{"compound": "InP", "space_group": "F-43m", "system": "S on P's site at the antiphase boundary on (110), after sliding sideways from the ideal structure, charge +1", "method": "HSE06 on r2SCAN geometries", "remark": "not checked against measurements", "ΔE_seg (site adjacent to the fault plane, nearest position, negative = segregation favored) [eV]": 0.591, "E_seg at the most stable site near the fault, negative for binding [eV]": -0.060}
{"compound": "W", "space_group": "Im-3m", "system": "Ag on W's site at the top of the slip by 1/2[11-1] on (112)", "method": "r2SCAN", "remark": "not checked against measurements; the reference site may not be converged", "ΔE_seg (site adjacent to the fault plane, nearest position, negative = segregation favored) [eV]": -1.191}
{"compound": "Al3Sc", "space_group": "Pm-3m", "system": "Si on Al's site at the antiphase boundary on (111), with a shift of 1/2[1-10]", "method": "r2SCAN (VASP)", "remark": "not checked against measurements", "ΔE_seg (site adjacent to the fault plane, nearest position, negative = segregation favored) [eV]": -0.143, "change in the fault energy per 1% of sites (of the Al sites, estimated for a dilute random solution) [mJ/m²]": -6.3}
{"compound": "Ag", "space_group": "Fm-3m", "system": "Te on Ag's site at the top of the slip by 1/6[11-2] on (111)", "method": "RPBE on r2SCAN geometries", "remark": "not checked against measurements", "ΔE_seg (site adjacent to the fault plane, nearest position, negative = segregation favored) [eV]": -0.090}
{"compound": "Cu", "space_group": "Fm-3m", "system": "Ta on Cu's site at the top of the slip by 1/2[1-10] on (110)", "method": "r2SCAN", "remark": "not checked against measurements; the reference site may not be converged", "ΔE_seg (site adjacent to the fault plane, nearest position, negative = segregation favored) [eV]": 0.005, "E_seg at the most stable site near the fault, negative for binding [eV]": -0.163}
{"compound": "Ru", "space_group": "Fm-3m", "system": "P on Ru's site at the coherent twin boundary on (111)", "method": "RPBE on r2SCAN geometries", "remark": "not checked against measurements; the reference site may not be converged", "ΔE_seg (site adjacent to the fault plane, nearest position, negative = segregation favored) [eV]": 0.079, "E_seg at the most stable site near the fault, negative for binding [eV]": -0.006}
{"compound": "Ta", "space_group": "Im-3m", "system": "Si on Ta's site at the coherent twin boundary on (112), after sliding sideways from the ideal structure", "method": "RPBE on r2SCAN geometries", "remark": "not checked against measurements", "ΔE_seg (site adjacent to the fault plane, nearest position, negative = segregation favored) [eV]": -0.174}
{"compound": "substitutional P at the Ta site 1.2 Å below the Si-terminated TaSi2(10-12) surface", "system": "P shifts off the site during geometry optimization", "method": "RPBE on rescaled rev-vdW-DF2 geometries", "remark": "the same calculation in rev-vdW-DF2 missed its lab check on pure metals; metastable, as the impurity lies lower away from the site; reference state: metastable, as a structure with a displaced host atom lies lower", "segregation energy ΔE_seg referenced to a like site 4.2 Å beneath the surface (negative values favour this site) [eV]": -1.48}